clean Ru(0001), reaction Ru(EtCp)(NC4H4) → Ru(EtCp)* + NC4H4* (Ru(EtCp)(NC4H4) = (ethylcyclopentadienyl)(pyrrolyl)ruthenium) at a full inhibitor layer of (dimethylamino)trimethylsilane (bound by SiMe3(NMe2) → SiC5H14N* + ½ H2; 1.9 per nm²), 1.57 nm² surface unit cell, gas-phase pressure of 10 Pa
functional: transition-state theory on optB88-vdW//r2SCAN+rVV10
remark: not checked against measurements; from a constrained structure, not a true saddle; the inhibitors move aside, over an unknown barrier; the top may be a constrained point on the way into the layer; with estimated vibrations
log10 of the rate constant of the reaction from the adsorbed state in s⁻¹ (250 °C): 8.7